First-principles data

Formula & Symmetry & Case & Functional & Remark & Isotropic hf interaction constant a of ⁶⁹Ga [MHz] & Axial hyperfine coupling constant b of ⁶⁹Ga (with A∥ = a + 2b) [MHz] \\
\hline
wurtzite GaN & - & N$_{\mathrm{Ga}}$, charge -1, spin 1/2, about Cs symmetry, nucleus: Ga with 4 N at 1.85 to 1.97 Å, 3.65 Å from the atom with the most spin, mean of 2 alike & HSE06 & the isotropic part lacks core polarization & -9.29 & -0.36 \\
InGaZnO$_4$ & P2/m & Mg$_{\mathrm{Zn}}$–F$_{\mathrm{i}}$ complex, Ga and Zn ordered in rows, charge 0, spin 1/2, about C1 symmetry, nucleus: Ga with 5 O at 1.88 to 2.12 Å, 3.55 Å from the atom with the most spin & HSE06 & a lower, rearranged state exists; the isotropic part lacks core polarization & -35.3 & 2.75 \\
beta-Ga$_2$O$_3$ & C2/m & C$_{\mathrm{O}}$, charge +3, spin 1/2, on the O site with 3 Ga at a mean 1.91 Å, about C1 symmetry, nucleus: Ga with 4 O at 1.79 to 1.95 Å, 2.59 Å from the atom with the most spin & PBEsol on HSE06 geometries & this charge is never the stable one; the isotropic part lacks core polarization & 153 & 7.01 \\
zinc-blende GaAs & F-43m & vacancy of As next to a vacancy of Ga, charge +1, spin 1/2, about Cs symmetry, nucleus: Ga with 4 As at 2.44 to 2.48 Å, 2.45 Å from the atom with the most spin, mean of 2 alike & r2SCAN on HSE06 geometries & sensitive to the k-mesh; the isotropic part lacks core polarization; in a test radical the isotropic part was over 25% off the all-electron value & -25.6 & 6.34 \\